Computed values

Compound, Symmetry, Case, Theory, Remark, Principal ⁵⁵Mn hyperfine value (smallest in size) [MHz], Principal ⁵⁵Mn hyperfine value (middle in size) [MHz], Principal ⁵⁵Mn hyperfine value (largest in size) [MHz], Core-polarization part of the isotropic ⁵⁵Mn hyperfine coupling [MHz]
diamond cubic Si, Fd-3m, "Mn on Si's site, charge -2, spin 5/2, about Td symmetry, nucleus: Mn with 4 Si at 2.43 to 2.44 Å, part of the defect and with the most spin", HSE, "transition-metal guests' couplings missed their lab check; the orbital term is left out, and may be large", -47.9, -47.9, -47.9, -211
monoclinic HfO2, P21/c, "Mn substituting for Hf, charge +2, spin 5/2, about C1 symmetry, nucleus: Mn with 6 O at 1.83 to 2.05 Å, part of the defect and with the most spin", HSE, "transition-metal guests' couplings missed their lab check; the orbital term is left out, and may be large", -71.9, -82.0, -86.1, -152